Ir(111), with a quarter layer of O in fcc hollows (2×2), recoil ejection of IrO from the surface, kick along the outward normal to the group IrO as a whole with ligands that it shared with its neighbours, which has 9 Ir-Ir and 2 O-Ir bonds to the surface and whose Ir lies 1.22 Å below the highest atom, 1.02 nm² cell at 0 K | r²SCAN molecular dynamics (remark: not checked against measurements) | outward kinetic energy left to the IrO once it has escaped (estimated after a recoil of 9.908 eV) 0.60 eV | outward kinetic energy left to the IrO once it has escaped (estimated after a recoil of 10.46 eV) 1.30 eV | outward kinetic energy left to the Ir once it has escaped (estimated after a recoil of 14.3 eV) 4.19 eV